GGA-PBEsol run on BeHgZn3Te5 [Imm2] finished: lowest optical phonon at the zone centre (negative if imaginary) = 24.61 cm⁻¹
GGA-PBEsol run on Pd₂RuV [P4/mmm] finished: energy of formation = -0.14 eV/atom
HSE12 run on AuNi2InSn4 [P-3m1], +1% biaxial strain in the (11-20) plane finished: density of states within about 0.2 eV of the Fermi level = 0.340 states/eV per atom, energy relative to the unstrained cell = 2.232 meV/atom, mean in-plane stress, positive in tension = 1.613 GPa
r²SCAN run on Cu₇Pd₃ [C2/m], +1.2% uniaxial strain along [001] finished: lattice constant a = 13.31 Å, lattice constant b = 3.705 Å, lattice constant c = 5.261 Å, density = 10.05 g/cm³, mean distance to the nearest neighbour = 2.565 Å, shortest distance from Cu to its first shell of neighbours = 2.551 Å
r²SCAN+D3(BJ) run on LuSe₅ [Cmcm] finished: lattice constant a = 3.858 Å, lattice constant b = 14.87 Å, lattice constant c = 11.19 Å, density = 5.896 g/cm³, mean distance to the nearest neighbour = 2.608 Å, shortest distance from Se to its first shell of neighbours = 2.409 Å
PET-OMat-S (machine-learned potential) run on CdGaSSb [R3m] finished: energy of formation = -0.38 eV/atom
GGA-PBEsol run on Sr2PtAuAl12 [I4/mmm] finished: density of states within about 0.4 eV of the Fermi level = 0.250 states/eV per atom
GGA-PBEsol run on InN₂Sc [P6̄m2] finished: computed band gap = 0.29 eV
HISS run on La₂NiPdPt₈ [P6₃/mmc] (remark: doubtful: it includes the strain energy of another functional's geometry) finished: energy relative to the P-6m2 order = -0.040 meV/atom
PBEsol+DMFT run on CoMn₂Si [I4/mmm] finished: largest lasting moment of a d shell in the paramagnet = 2.697 μB, largest instantaneous moment of a d shell = 3.048 μB
r²SCAN run on GaHSiSr [P3m1], -2.4% biaxial strain in the (10-10) plane finished: energy relative to the unstrained cell = 8.815 meV/atom, mean in-plane stress, positive in tension = -3.208 GPa
GGA-PBEsol run on C₂GePb₂Sn [I4̄m2] finished: density of states within about 0.2 eV of the Fermi level = 0.425 states/eV per atom